Calculated properties

crystal  system  functional  remark  result
Cl-covered α-cristobalite SiO2(101) (Cl coverage 4.9 nm⁻²)  reaction Cl* + Hf(MeCp)2Me(OMe) → Me* + Hf(MeCp)2Cl(OMe) (Hf(MeCp)2Me(OMe) = methoxo(methyl)bis(methylcyclopentadienyl)hafnium), 10 Pa gas pressure, 1.63 nm² cell  transition-state theory on HSE06-D3(BJ)//r2SCAN+rVV10  r2SCAN+rVV10 missed its lab check on sticking probabilities; a higher saddle may lie on the way; with estimated vibrations  log10 of the forward rate constant from the adsorbed state (s⁻¹) at 250 °C -1.5
pristine TiN(100)  reaction [C5H7O2]* + WF6 → F* + [C5H7O2]WF5* at a full inhibitor layer of acetylacetone (enol) (bound by Hacac → C5H7O2* + ½ H2; 3.4 per nm²), less one molecule per cell,, 10 Pa gas pressure, 1.78 nm² cell  transition-state theory on optB88-vdW//r2SCAN+rVV10  not checked against measurements; from a constrained structure, not a true saddle; its electronic state is in doubt; the adsorbed precursor is ionized, so this holds only at about one per cell; with estimated vibrations  log10 of the forward rate constant from the adsorbed state (s⁻¹) at 400 °C 5.5
clean (110) facet of W  reaction [C4H9S]* + AlMe2(OiPr) → Me* + [C4H9S]AlMe(OiPr) (AlMe2(OiPr) = isopropoxodimethylaluminium) at a full inhibitor layer of butanethiol (bound by BuSH → C4H9S* + ½ H2; 6.1 per nm²), less one molecule per cell,, 10 Pa gas pressure, 1.48 nm² cell  transition-state theory on rev-vdW-DF2//r2SCAN+rVV10  not checked against measurements; from a constrained structure, not a true saddle; the reference layer relaxed to a lower form; with estimated vibrations  log10 of the forward rate constant from the adsorbed state (s⁻¹) at 250 °C 1.3
clean (111) facet of Cu  reaction HfCl4 → HfCl3* + Cl* at a full inhibitor layer of hexafluoroacetylacetone (enol) (bound by Hhfac → C5HO2F6* + ½ H2; 2.7 per nm²), 10 Pa gas pressure, 1.48 nm² cell  transition-state theory on optB88-vdW//r2SCAN+rVV10  not checked against measurements; from a constrained structure, not a true saddle; the inhibitors move aside, over an unknown barrier; the top may be a constrained point on the way into the layer; with estimated vibrations  log10 of the forward rate constant from the adsorbed state (s⁻¹) at 250 °C 3.4
amorphous HfO2 with 6.7×10¹⁴ OH/cm²  reaction HfCl4 → HfCl3* + Cl* at a full inhibitor layer of butyltrihydroxysilane (bound by Si(nBu)(OH)3 + OH* → SiC4H11O3* + H2O; 4.2 per nm²), 10 Pa gas pressure, 1.19 nm² cell  transition-state theory on optB88-vdW//r2SCAN+rVV10  not checked against measurements; a lower path may exist; from a constrained structure, not a true saddle; one patch of a glass that a learned potential made; the reference layer relaxed to a lower form; the top is only an upper limit; the top may be a constrained point on the way into the layer; with estimated vibrations  log10 of the forward rate constant from the adsorbed state (s⁻¹) at 250 °C -0.6
amorphous WO3 with 4.1 OH per nm² (a model of tungsten's native oxide), carrying the product of MoO2(acac)2 → MoO2(acac)* + acac*  reaction MoO2(acac)* + H2 → (MoO2(acac)·H2)* (with its H-H bond parted), 10 Pa gas pressure, 1.46 nm² cell  transition-state theory on rev-vdW-DF2//r2SCAN+rVV10  not checked against measurements; a spin crossing wasn't calculated; one patch of a glass that a learned potential made; the path was followed in a higher electronic state; the precursor's own reaction is doubtful; with estimated vibrations  log10 of the forward rate constant from the adsorbed state (s⁻¹) at 250 °C -4.9
Si(100)-(2×1), with one H on each dimer atom, carrying the product of Si-H* + Ru(tmm)(CO)3 → Si-Ru(CO)3(tmm·H)*  reaction Ru(CO)3(tmm·H)* + H2 → Ru(CO)2(tmm·H)(H2)* + CO, 10 Pa gas pressure, 1.18 nm² cell  transition-state theory on optB88-vdW//r2SCAN+rVV10  not checked against measurements; from a constrained structure, not a true saddle; the precursor's own reaction is doubtful; with estimated vibrations  log10 of the forward rate constant from the adsorbed state (s⁻¹) at 250 °C -2.2
ruthenium (0001) surface with an ordered (2×2) oxygen adlayer in hcp hollows at 1/4 monolayer coverage  reaction Ru(EtCp)2 → C14H17Ru* + H* (by C-H scission, on the surface's metal atoms; Ru(EtCp)2 = bis(ethylcyclopentadienyl)ruthenium) at a full inhibitor layer of butanethiol (bound by BuSH → C4H9S* + ½ H2; 5.7 per nm²), 10 Pa gas pressure, 1.76 nm² cell  transition-state theory on rev-vdW-DF2//r2SCAN+rVV10  not checked against measurements; from a constrained structure, not a true saddle; with estimated vibrations  log10 of the forward rate constant from the adsorbed state (s⁻¹) at 250 °C -43.3